DFT results

formula  symmetry  system  functional  remark  result
Li3BaNb4O12  Im-3  neutral C interstitial, 40-atom cell  DFT (r2SCAN)  -  D(E) averaged from about 0.4 eV below to about 0.4 eV above EF 0.120 states/eV per atom
rock-salt hafnium(IV) carbide  Fm-3m, no. 225  substitutional F on the C site (F_C), 3.7% F  DFT (r2SCAN)  -  D(E) averaged from about 0.4 eV below to about 0.4 eV above EF 0.150 states/eV per atom
mitrofanovite Pt3Te4  R-3m  N substituting for Te (site 2 of 2), 1 in 16  r²SCAN+D3(BJ)  -  D(E) averaged from about 0.4 eV below to about 0.4 eV above EF 0.333 states/eV per atom
orthorhombic W-Ru-Co compound W2Ru5Co  Amm2, no. 38  substitutional Mo on the W site (Mo_W) (site 1 of 2), 1 in 8  DFT-LDA  -  D(E) averaged from about 0.4 eV below to about 0.4 eV above EF 0.930 states/eV per atom
tetragonal Sc-Hf-Ir compound ScHf3Ir12  P4/mmm, no. 123  neutral Ir monovacancy (V_Ir) (site 3 of 5), 32-atom cell  r²SCAN+SOC  -  D(E) averaged from about 0.4 eV below to about 0.4 eV above EF 0.801 states/eV per atom
tetragonal La-Zn-In-Al compound La2Zn3InAl4  P-4m2, no. 115  neutral antisite In on the La sublattice (In_La), 30-atom cell  DFT (PBEsol)  -  D(E) averaged from about 0.4 eV below to about 0.4 eV above EF 0.323 states/eV per atom
L12 trinickel silicide  -  -  OFR2  -  D(E) averaged from about 0.4 eV below to about 0.4 eV above EF 0.633 states/eV per atom
tetragonal Rh-Ag-Ga compound Rh2AgGa2  P4/mbm, no. 127  neutral Ag monovacancy (V_Ag), 30-atom cell  HSEsol  -  D(E) averaged from about 0.4 eV below to about 0.4 eV above EF 0.296 states/eV per atom
La8SbP3Te4  R-3m  -  DFT-LDA  -  D(E) averaged from about 0.4 eV below to about 0.4 eV above EF 0.393 states/eV per atom
monoclinic La-Zn-Al compound LaZnAl  C2/m, no. 12  neutral interstitial C atom (C_i), 24-atom cell  r²SCAN+SOC  -  D(E) averaged from about 0.4 eV below to about 0.4 eV above EF 0.464 states/eV per atom
monoclinic Sn6Ti2S2AsSe13  Cm, no. 8  -  optB86b-vdW  -  D(E) averaged from about 0.4 eV below to about 0.4 eV above EF 0.329 states/eV per atom
tetragonal Pt-Ag compound Pt5Ag  P4/mmm, no. 123  neutral Ag monovacancy (V_Ag), 24-atom cell  DFT (r2SCAN)  -  D(E) averaged from about 0.4 eV below to about 0.4 eV above EF 1.240 states/eV per atom
PdCuAl2  P4/mmm  neutral Al vacancy, 32-atom cell  r²SCAN+SOC  -  D(E) averaged from about 0.4 eV below to about 0.4 eV above EF 0.241 states/eV per atom
hexagonal titanium niobium gallium antimonide (Ti7Nb3Ga3Sb3)  P-62m, no. 189  neutral Ti monovacancy (V_Ti) (8-fold site), 32-atom cell  hybrid DFT (HSE06)  -  D(E) averaged from about 0.4 eV below to about 0.4 eV above EF 0.585 states/eV per atom
rhombohedral titanium vanadium telluride (Ti3VTe6)  R-3, no. 148  -  DFT (r2SCAN)  doubtful: the cell isn't fully relaxed  D(E) averaged from about 0.4 eV below to about 0.4 eV above EF 0.579 states/eV per atom; DOS spin polarization near EF 61.41 %; largest local magnetic moment (spin contribution) 2.526 Bohr magnetons
Ni2Si  P-62m  -  OFR2  -  D(E) averaged from about 0.4 eV below to about 0.4 eV above EF 0.443 states/eV per atom
zirconium vanadium telluride (ZrVTe4)  -  substitutional Br on the Te site (Br_Te) (next to 1 V and 2 Zr) in a sheet, 1 in 24  DFT (PBEsol)  -  D(E) averaged from about 0.4 eV below to about 0.4 eV above EF 0.584 states/eV per atom; DOS spin polarization near EF 35.48 %; largest local magnetic moment (spin contribution) 1.604 Bohr magnetons
monoclinic WTa3S7Se  Cm, no. 8  neutral Ta monovacancy (V_Ta) (site 3 of 3), 36-atom cell  r²SCAN+rVV10  -  D(E) averaged from about 0.4 eV below to about 0.4 eV above EF 0.487 states/eV per atom
tetragonal Mg-Hf-Zr compound Mg3HfZr12  P4/mmm, no. 123  neutral interstitial Hf (Hf_i), 32-atom cell  hybrid DFT (HSE06)  -  D(E) averaged from about 0.4 eV below to about 0.4 eV above EF 0.892 states/eV per atom
trigonal molybdenum mononitride  P3m1, no. 156  substitutional Co on the Mo site (Co_Mo), 1 in 18  DFT (PBEsol)  -  D(E) averaged from about 0.4 eV below to about 0.4 eV above EF 0.489 states/eV per atom
rhombohedral aluminum hafnium zirconium carbide (Al4HfZr2C6)  R-3m, no. 166  neutral interstitial Zr (Zr_i), 52-atom cell  DFT (PBEsol)  -  D(E) averaged from about 0.4 eV below to about 0.4 eV above EF 0.076 states/eV per atom
monoclinic Mg-Au-Ag compound Mg2Au3Ag4  C2/m, no. 12  neutral antisite Au on the Mg sublattice (Au_Mg), 36-atom cell  DFT (PBEsol)  -  D(E) averaged from about 0.4 eV below to about 0.4 eV above EF 0.273 states/eV per atom
tetragonal indium monobismuthide  P4/nmm, no. 129  substitutional Au on the In site (Au_In), 1 in 16  DFT (PBEsol)  -  D(E) averaged from about 0.4 eV below to about 0.4 eV above EF 0.399 states/eV per atom
rhombohedral Ni3PtGeSi3  R3, no. 146  substitutional Co on the Pt site (Co_Pt), 1 in 4  hybrid DFT (HSE06)  -  D(E) averaged from about 0.4 eV below to about 0.4 eV above EF 0.260 states/eV per atom